Calculated properties

At the r2SCAN level, Ba5Mo2N7 (P-1) shows a bulk modulus divided by modulus of rigidity of 2.27, a speed of longitudinal sound waves of 4.15 km/s, a transverse sound velocity of 2.19 km/s, a mean acoustic wave velocity of 2.45 km/s, a ΘD of 267 K and a minimum lattice thermal conductivity of 0.64 W m-1 K-1.
At the r2SCAN level, tetragonal CaZrIr2 (P4/mmm) shows a number of electrons in occupied 4d states per Zr atom of 3.0, an EF-referenced center of mass of the occupied Zr 4d partial DOS of -3.37 eV, a number of electrons in occupied 5d states per Ir atom of 8.2 and an EF-referenced center of mass of the occupied Ir 5d partial DOS of -2.61 eV.